DFT results

Cu2InAlSeS3 in P1; GAM; orientationally averaged effective hole mass (harmonic average): 0.693 m_0
ScAl4N5 in I-4m2; HSE06 (remark: doubtful); orientationally averaged effective hole mass (harmonic average): 1.221 m_0
Lu2S2BrI in Pmm2; MVS; orientationally averaged effective hole mass (harmonic average): 0.570 m_0
Mg2CdZnTe4 in Pmm2; r²SCAN+D3(BJ)-ATM; orientationally averaged effective hole mass (harmonic average): 0.338 m_0
LuCoH6 in R-3m; LDA; orientationally averaged effective hole mass (harmonic average): 0.247 m_0; G_VRH: 63.48 GPa; VRH-averaged elastic modulus E: 157.4 GPa; elastic constant C11: 213.2 GPa; elastic constant C12: 56.88 GPa
MgHgZn2Te4 in I-4; PBEsol; orientationally averaged effective hole mass (harmonic average): 0.176 m_0; G_VRH: 17.33 GPa; VRH-averaged elastic modulus E: 45.97 GPa; elastic constant C11: 59.40 GPa; elastic constant C12: 37.36 GPa
KAl2NbO6 in R3; PBEsol (remark: doubtful); orientationally averaged effective hole mass (harmonic average): 3.819 m_0
Ag2Al2S3Se in C2; r2SCAN (remark: doubtful); orientationally averaged effective hole mass (harmonic average): 1.160 m_0
Cs2NaGaI4 in P2/m; r2SCAN; orientationally averaged effective hole mass (harmonic average): 1.124 m_0
strontium orthosilicate in P21/m; AM05 (remark: doubtful); orientationally averaged effective hole mass (harmonic average): 3.158 m_0
SrMg2PAs in I4mm; LDA; orientationally averaged effective hole mass (harmonic average): 0.412 m_0
PbH2CdO2Cl2 in P3m1; r2SCAN; orientationally averaged effective hole mass (harmonic average): 1.674 m_0
Cs2KRbS2 in P-4m2; PBEsol+D3(BJ); orientationally averaged effective hole mass (harmonic average): 1.925 m_0
ZnCdAl4O8 in C2/m; HISS (remark: doubtful); orientationally averaged effective hole mass (harmonic average): 1.535 m_0
Ag2SiS2Te in Imm2; TASK; orientationally averaged effective hole mass (harmonic average): 0.433 m_0
Mg2PbZnSe4 in I-42m; mBEEF; orientationally averaged effective hole mass (harmonic average): 0.808 m_0